Relaxed structures from a DFT study of SiH2I adsorbed on Ru/Si-terminated CsCl-type RuSi(110) precovered with 3.1 PF3 per nm²

They can include metastable forms and reference structures, such as a clean host or a free molecule. Learned potentials proposed many of the starting structures, and made any amorphous part.

A slab (F9H2IP3Ru32Si33), relaxed in rev-vdW-DF2 with the first 32 atoms held:
80
Lattice="10.1525 0 0 -3.3842 9.5719 0 0 0 22.5" pbc="T T F"
Ru 0.846 1.196 6
Si 3.384 1.196 6
Ru 5.922 1.196 6
Si 8.46 1.196 6
Si 0 3.59 6
Ru 2.538 3.59 6
Si 5.076 3.59 6
Ru 7.614 3.59 6
Ru -0.846 5.982 6
Si 1.692 5.982 6
Ru 4.23 5.982 6
Si 6.768 5.982 6
Si -1.692 8.375 6
Ru 0.846 8.375 6
Si 3.384 8.375 6
Ru 5.922 8.375 6
Si 0 0 8.072
Ru 2.538 0 8.072
Si 5.076 0 8.072
Ru 7.614 0 8.072
Ru -0.846 2.393 8.072
Si 1.692 2.393 8.072
Ru 4.23 2.393 8.072
Si 6.768 2.393 8.072
Si -1.692 4.786 8.072
Ru 0.846 4.786 8.072
Si 3.384 4.786 8.072
Ru 5.922 4.786 8.072
Ru -2.538 7.179 8.072
Si 0 7.179 8.072
Ru 2.538 7.179 8.072
Si 5.076 7.179 8.072
Ru 0.906 1.153 10.137
Ru 7.584 3.613 10.1
Ru -0.779 5.939 10.134
Ru 4.263 5.962 10.1
Si 6.779 5.998 10.142
Ru 0.785 8.417 10.137
Ru 5.86 8.424 10.133
Si 3.394 1.21 10.21
Ru 5.939 1.18 10.165
Si 8.472 1.222 10.162
Si -0.01 3.568 10.163
Ru 2.518 3.599 10.164
Si 5.065 3.574 10.202
Si 1.712 6.001 10.162
Si -1.709 8.351 10.155
Si 3.368 8.359 10.163
Ru -0.837 2.399 12.091
Ru 2.54 7.189 12.091
Ru 7.601 7.16 12.07
Si 10.142 0.01 12.208
Si 1.68 2.38 12.236
Ru 4.231 2.392 12.234
Si 6.812 2.422 12.212
Si 3.397 4.836 12.211
Ru 5.93 4.799 12.208
Si 8.44 4.759 12.242
Si 0.013 7.172 12.209
Si 5.058 7.151 12.241
Si 1.685 9.555 12.237
Ru 7.614 0.009 12.353
Ru 0.857 4.787 12.353
Ru -0.878 9.526 12.351
P -1.085 9.24 14.546
P 7.694 0.001 14.563
Si 5.934 4.797 14.59
P 0.826 4.861 14.563
I 4.452 2.695 15.04
F -1.948 8.021 15.071
F 7.953 1.351 15.344
F 2.027 5.533 15.34
F -0.338 5.635 15.304
F 5.412 8.71 15.302
F 1.624 0.779 15.447
F 0.739 3.529 15.403
H 7.141 4.431 15.397
H 5.184 5.81 15.399
F 3.074 9.067 15.402
F 0.183 8.978 15.453

A slab (F9H2IP3Ru32Si33), relaxed in rev-vdW-DF2 with the first 32 atoms held:
80
Lattice="10.1525 0 0 -3.3842 9.5719 0 0 0 22.5" pbc="T T F"
Ru 0.846 1.196 6
Si 3.384 1.196 6
Ru 5.922 1.196 6
Si 8.46 1.196 6
Si 0 3.59 6
Ru 2.538 3.59 6
Si 5.076 3.59 6
Ru 7.614 3.59 6
Ru -0.846 5.982 6
Si 1.692 5.982 6
Ru 4.23 5.982 6
Si 6.768 5.982 6
Si -1.692 8.375 6
Ru 0.846 8.375 6
Si 3.384 8.375 6
Ru 5.922 8.375 6
Si 0 0 8.072
Ru 2.538 0 8.072
Si 5.076 0 8.072
Ru 7.614 0 8.072
Ru -0.846 2.393 8.072
Si 1.692 2.393 8.072
Ru 4.23 2.393 8.072
Si 6.768 2.393 8.072
Si -1.692 4.786 8.072
Ru 0.846 4.786 8.072
Si 3.384 4.786 8.072
Ru 5.922 4.786 8.072
Ru -2.538 7.179 8.072
Si 0 7.179 8.072
Ru 2.538 7.179 8.072
Si 5.076 7.179 8.072
Ru 0.822 1.216 10.103
Ru 2.603 3.546 10.131
Si 0.013 3.604 10.125
Ru 7.634 3.579 10.094
Ru -0.902 6.028 10.126
Ru 4.161 6.029 10.137
Ru 0.905 8.335 10.139
Si 3.37 1.176 10.17
Ru 5.909 1.199 10.171
Si 8.465 1.192 10.2
Si 5.084 3.615 10.152
Si 1.671 5.958 10.163
Si 6.755 5.969 10.161
Si -1.672 8.398 10.162
Si 3.389 8.383 10.204
Ru 5.94 8.357 10.169
Ru 2.546 0.003 12.102
Ru 0.825 4.744 12.07
Ru 5.905 4.812 12.083
Ru 9.261 2.363 12.194
Si 6.725 2.472 12.17
Si 8.447 4.72 12.248
Si 3.372 4.782 12.207
Si -0.003 7.172 12.214
Si 5.074 7.176 12.24
Si -3.314 9.553 12.226
Si 1.695 9.569 12.247
Si 1.633 2.356 12.278
Ru 4.269 9.559 12.265
Ru 4.223 2.395 12.353
Ru -2.508 7.139 12.355
Ru 2.494 7.155 12.359
H 7.671 0.058 14.03
Si 8.407 1.562 14.261
P 4.129 2.543 14.561
P -2.445 6.95 14.564
P 2.458 6.992 14.579
H 7.279 2.198 15.005
F 8.133 5.57 15.212
F 2.797 3.026 15.262
F 5.107 3.53 15.308
F 1.246 6.25 15.268
F 3.616 6.228 15.334
F 6.401 7.161 15.417
F -1.463 7.863 15.393
F 4.377 1.266 15.452
F 2.453 8.29 15.474
I -0.207 0.986 16.123

A slab (F9H2IP3Ru32Si33), relaxed in rev-vdW-DF2 with the first 32 atoms held:
80
Lattice="10.1525 0 0 -3.3842 9.5719 0 0 0 22.5" pbc="T T F"
Ru 0.846 1.196 6
Si 3.384 1.196 6
Ru 5.922 1.196 6
Si 8.46 1.196 6
Si 0 3.59 6
Ru 2.538 3.59 6
Si 5.076 3.59 6
Ru 7.614 3.59 6
Ru -0.846 5.982 6
Si 1.692 5.982 6
Ru 4.23 5.982 6
Si 6.768 5.982 6
Si -1.692 8.375 6
Ru 0.846 8.375 6
Si 3.384 8.375 6
Ru 5.922 8.375 6
Si 0 0 8.072
Ru 2.538 0 8.072
Si 5.076 0 8.072
Ru 7.614 0 8.072
Ru -0.846 2.393 8.072
Si 1.692 2.393 8.072
Ru 4.23 2.393 8.072
Si 6.768 2.393 8.072
Si -1.692 4.786 8.072
Ru 0.846 4.786 8.072
Si 3.384 4.786 8.072
Ru 5.922 4.786 8.072
Ru -2.538 7.179 8.072
Si 0 7.179 8.072
Ru 2.538 7.179 8.072
Si 5.076 7.179 8.072
Ru 0.815 1.222 10.105
Ru 2.604 3.547 10.128
Ru 7.649 3.57 10.105
Ru -0.908 6.03 10.129
Ru 4.172 6.02 10.146
Ru 0.9 8.334 10.146
Si 3.374 1.172 10.162
Ru 5.9 1.207 10.156
Si 8.474 1.216 10.2
Si 0.005 3.598 10.162
Si 5.097 3.607 10.16
Si 1.675 5.959 10.15
Si 6.75 5.964 10.162
Si -1.681 8.4 10.16
Si 3.384 8.376 10.193
Ru 5.94 8.357 10.156
Ru 2.529 0.009 12.097
Ru 0.847 4.783 12.069
Ru 5.93 4.783 12.097
Si 5.084 0.006 12.239
Ru 7.638 0.029 12.229
Ru -0.834 2.417 12.203
Si 1.684 2.384 12.22
Si 6.749 2.399 12.215
Si 3.393 4.782 12.207
Si 8.455 4.777 12.224
Si -0.004 7.188 12.211
Si 5.082 7.19 12.238
Si -3.374 9.556 12.215
Ru 4.231 2.39 12.338
Ru -2.536 7.176 12.339
Ru 2.511 7.146 12.362
P 4.128 2.468 14.545
P -2.446 7.132 14.547
Si 7.808 0.322 14.59
P 2.352 6.855 14.558
I -0.816 2.393 15.023
F 1.444 5.688 15.115
F 2.955 3.262 15.25
F -1.281 6.343 15.27
H 6.632 0.755 15.403
F 3.978 1.136 15.377
F 5.314 3.117 15.361
F 3.637 6.527 15.417
F 6.516 6.513 15.375
F -2.289 8.483 15.351
H 5.132 8.89 15.442
F 1.778 8.006 15.478

A slab (F9H2IP3Ru32Si33), relaxed in rev-vdW-DF2 with the first 32 atoms held:
80
Lattice="10.1525 0 0 -3.3842 9.5719 0 0 0 22.5" pbc="T T F"
Ru 0.846 1.196 6
Si 3.384 1.196 6
Ru 5.922 1.196 6
Si 8.46 1.196 6
Si 0 3.59 6
Ru 2.538 3.59 6
Si 5.076 3.59 6
Ru 7.614 3.59 6
Ru -0.846 5.982 6
Si 1.692 5.982 6
Ru 4.23 5.982 6
Si 6.768 5.982 6
Si -1.692 8.375 6
Ru 0.846 8.375 6
Si 3.384 8.375 6
Ru 5.922 8.375 6
Si 0 0 8.072
Ru 2.538 0 8.072
Si 5.076 0 8.072
Ru 7.614 0 8.072
Ru -0.846 2.393 8.072
Si 1.692 2.393 8.072
Ru 4.23 2.393 8.072
Si 6.768 2.393 8.072
Si -1.692 4.786 8.072
Ru 0.846 4.786 8.072
Si 3.384 4.786 8.072
Ru 5.922 4.786 8.072
Ru -2.538 7.179 8.072
Si 0 7.179 8.072
Ru 2.538 7.179 8.072
Si 5.076 7.179 8.072
Ru 0.803 1.223 10.117
Ru 5.862 1.234 10.125
Si 8.449 1.172 10.149
Ru 7.654 3.562 10.108
Ru 4.167 6.025 10.143
Ru 0.904 8.334 10.144
Ru 5.979 8.33 10.129
Si 3.369 1.175 10.163
Si 0.004 3.582 10.192
Ru 2.574 3.568 10.158
Si 5.086 3.612 10.164
Ru -0.873 6.013 10.151
Si 1.691 5.981 10.19
Si 6.748 5.969 10.151
Si -1.675 8.403 10.169
Si 3.397 8.394 10.156
Ru 2.545 0.005 12.105
Ru 5.921 4.793 12.088
Ru 4.222 9.564 12.077
Si 0.004 0.046 12.243
Si 6.816 2.413 12.2
Ru 0.796 4.708 12.201
Si 8.403 4.844 12.175
Si 5.068 7.182 12.219
Si 1.693 9.561 12.222
Si 1.757 2.374 12.253
Ru 4.276 2.391 12.347
Ru 9.3 2.377 12.25
Si 3.361 4.767 12.251
Ru -2.552 7.215 12.343
Si -0.008 7.156 12.252
Ru 2.534 7.181 12.366
H 9.129 2.375 13.969
Si -0.149 3.842 14.239
P 4.599 2.341 14.545
P 2.638 7.236 14.589
P 7.479 7.287 14.556
H -1.277 4.52 14.953
F 6.066 2.136 15.109
F 6.645 8.437 15.25
F 6.836 6.078 15.336
F 3.812 6.492 15.337
F 2.782 8.627 15.323
F 3.913 1.217 15.408
F 4.247 3.596 15.425
F -1.364 7.443 15.418
F 1.448 6.663 15.45
I 1.008 2.84 16.199

A slab (F9H2IP3Ru32Si33), relaxed in rev-vdW-DF2 with the first 32 atoms held:
80
Lattice="10.1525 0 0 -3.3842 9.5719 0 0 0 22.5" pbc="T T F"
Ru 0.846 1.196 6
Si 3.384 1.196 6
Ru 5.922 1.196 6
Si 8.46 1.196 6
Si 0 3.59 6
Ru 2.538 3.59 6
Si 5.076 3.59 6
Ru 7.614 3.59 6
Ru -0.846 5.982 6
Si 1.692 5.982 6
Ru 4.23 5.982 6
Si 6.768 5.982 6
Si -1.692 8.375 6
Ru 0.846 8.375 6
Si 3.384 8.375 6
Ru 5.922 8.375 6
Si 0 0 8.072
Ru 2.538 0 8.072
Si 5.076 0 8.072
Ru 7.614 0 8.072
Ru -0.846 2.393 8.072
Si 1.692 2.393 8.072
Ru 4.23 2.393 8.072
Si 6.768 2.393 8.072
Si -1.692 4.786 8.072
Ru 0.846 4.786 8.072
Si 3.384 4.786 8.072
Ru 5.922 4.786 8.072
Ru -2.538 7.179 8.072
Si 0 7.179 8.072
Ru 2.538 7.179 8.072
Si 5.076 7.179 8.072
Ru 5.938 1.182 10.094
Ru 2.471 3.64 10.137
Ru -0.789 5.941 10.139
Ru 4.293 5.936 10.131
Ru 0.784 8.413 10.126
Si 3.375 8.358 10.124
Ru 5.896 8.392 10.103
Ru 0.869 1.186 10.17
Si 3.392 1.214 10.161
Si 8.466 1.194 10.2
Si -0.005 3.583 10.204
Si 5.055 3.574 10.152
Ru 7.608 3.601 10.171
Si 1.708 6.011 10.163
Si 6.784 6.003 10.17
Si -1.707 8.35 10.162
Ru 4.2 2.403 12.083
Ru 2.572 7.213 12.069
Ru 7.614 7.173 12.102
Si 5.134 0.035 12.247
Ru 7.626 0.052 12.194
Si 1.694 2.397 12.241
Si 6.679 2.407 12.171
Si -1.689 4.784 12.248
Si 3.383 4.799 12.207
Si 0.005 7.185 12.214
Si -3.343 9.512 12.226
Ru -0.821 2.359 12.267
Si 5.091 7.248 12.277
Ru 0.853 4.836 12.359
Ru 5.92 4.793 12.352
Ru -0.797 9.557 12.356
H 9.274 2.318 14.03
Si 8.101 1.12 14.262
P 5.746 4.838 14.56
P 0.994 4.928 14.58
P -0.597 9.568 14.564
H 7.124 1.965 15.014
F 4.231 0.067 15.21
F 5.157 3.582 15.312
F 2.094 4.085 15.338
F 4.831 5.923 15.255
F 1.298 6.317 15.266
F 2.146 1.155 15.416
F -1.119 8.336 15.397
F -0.236 4.511 15.474
F 7.029 5.051 15.452
I 5.778 9.428 16.117

A slab (F9P3Ru32Si32), relaxed in rev-vdW-DF2 with the first 32 atoms held:
76
Lattice="10.1525 0 0 -3.3842 9.5719 0 0 0 22.5" pbc="T T F"
Ru 0.846 1.196 6
Si 3.384 1.196 6
Ru 5.922 1.196 6
Si 8.46 1.196 6
Si 0 3.59 6
Ru 2.538 3.59 6
Si 5.076 3.59 6
Ru 7.614 3.59 6
Ru -0.846 5.982 6
Si 1.692 5.982 6
Ru 4.23 5.982 6
Si 6.768 5.982 6
Si -1.692 8.375 6
Ru 0.846 8.375 6
Si 3.384 8.375 6
Ru 5.922 8.375 6
Si 0 0 8.072
Ru 2.538 0 8.072
Si 5.076 0 8.072
Ru 7.614 0 8.072
Ru -0.846 2.393 8.072
Si 1.692 2.393 8.072
Ru 4.23 2.393 8.072
Si 6.768 2.393 8.072
Si -1.692 4.786 8.072
Ru 0.846 4.786 8.072
Si 3.384 4.786 8.072
Ru 5.922 4.786 8.072
Ru -2.538 7.179 8.072
Si 0 7.179 8.072
Ru 2.538 7.179 8.072
Si 5.076 7.179 8.072
Ru 0.903 1.156 10.148
Ru 5.974 1.153 10.132
Ru 2.48 3.623 10.132
Ru 7.608 3.594 10.089
Ru -0.787 5.947 10.132
Ru 4.236 5.978 10.089
Ru 0.789 8.416 10.148
Ru 5.87 8.419 10.132
Si 3.402 1.221 10.177
Si 8.471 1.219 10.165
Si -0.019 3.569 10.166
Si 5.079 3.594 10.167
Si 1.71 6 10.165
Si 6.766 5.979 10.165
Si -1.71 8.351 10.174
Si 3.372 8.351 10.167
Ru 4.248 2.417 12.095
Ru 9.298 2.391 12.108
Ru 5.923 4.788 12.126
Ru 2.538 7.171 12.109
Ru 7.597 7.154 12.091
Si 5.082 0.027 12.215
Si 1.717 2.407 12.215
Si -0.018 7.172 12.214
Si 6.768 9.553 12.214
Si 6.764 2.425 12.267
Ru 0.842 4.78 12.333
Si 3.414 4.792 12.269
Si 8.434 4.786 12.271
Si 5.084 7.155 12.272
Ru 4.23 9.566 12.333
Ru -0.849 9.571 12.363
P 0.818 4.746 14.55
P -0.852 9.546 14.581
P 4.203 9.556 14.551
F 6.808 1.102 15.344
F -0.093 3.688 15.287
F 3.599 8.306 15.303
F -1.691 8.448 15.34
F 8.945 0.078 15.353
F 2.01 1.232 15.381
F 2.146 4.479 15.359
F 0.347 6.024 15.352
F 0.506 9.354 15.367
